Computed values

gaseous [InH3]2, name: indium trihydride dimer
functional: ωB97M-V//ωB97X-D3(BJ)
In 5p character of the added electron's orbital after structural rearrangement of the anion: 63 %
H 1s character of the added electron's orbital after structural rearrangement of the anion: 24 %
weight of the added electron's orbital outside the occupied free-atom shells after rearrangement of the anion: 10 %
square root of the mean-square radius of the rearranged anion's excess-electron orbital: 2.2 angstrom